Within PBE+D3(BJ), the (11-20) surface of ZnTlGaO4 [R3m] (8.5 Å film) is found to have an ionization energy of 6.0 eV. The (100) surface of TaTiSi2 [Cmmm] (8.9 Å film) was studied in DFT (PBE), where its mean distance to the nearest neighbour equals 2.577 Å, its distance between the film's outermost nuclei equals 7.238 Å and its shortest distance between two atoms equals 2.535 Å. Within DFT (PBEsol), neutral V_{Br} in ordered AgCl0.5Br0.5 [R-3m] (under -1.5% of biaxial strain in the (0001) plane ({111} on the underlying cubic axes), 28-atom cell) is found to have a computed widest gap near the Fermi level of 0.538 eV and a computed gap between filled and empty levels of 0.000 eV. Within DFT (PBE), CuSeS(100) surface [Pca21] (9.0 Å film) is found to have a density of states within about 0.2 eV of the Fermi level of 0.677 states/eV per atom.